DFT results

Within HSE06+D3, the promethium gallium selenide Pm2Ga2Se (R-3m) is found to have a D_calc of 7.52 g/cm3 and an energy relative to the most stable decomposition products of -61 meV/atom.

Sr3YMg8(PO4)8 (P3) was studied in PBE0, where its calculated band gap equals 1.56 eV.

the rubidium sodium silver phosphide RbNa2Ag3P2 (R-3m) was studied in r2SCAN+rVV10, where its D_calc equals 4.62 g/cm3, its energy relative to the most stable decomposition products equals 7 meV/atom and its E_coh equals 2.81 eV per atom.

Within r2SCAN, the strontium lanthanum rhodium germanide SrLa2Rh4Ge3 (P-4m2) is found to have a V/N of 20.3 A^3/atom.

wolframite-type ScNbO4 was studied in DD-r2SCANH with spin-orbit coupling, where its DD-r2SCANH minimum direct gap minus fundamental gap equals 0.04 eV.

Within r2SCANh, the bismuth scandium gallium oxide Bi15Sc16GaO48 (R3) is found to have a calculated band gap of 4.23 eV.

Within r2SCAN, a (110) slab of V6ReGa intermetallic (Pm-3) is found to have a surface energy γ of 3.04 J/m2.

Within r2SCAN, the lanthanum bismuth oxide La3BiO6 (P2_1/m) is found to have a total magnetic moment per atom of 0.00 Bohr magnetons per atom.